DFT results

Compound  Space group  Case  Theory  P K-edge XANES first-peak cross section (BSE) [Mb]
K3P  P63/mmc, #194  element: P  the Bethe-Salpeter equation for an X-ray absorption spectrum (on r2SCAN's bands)  0.190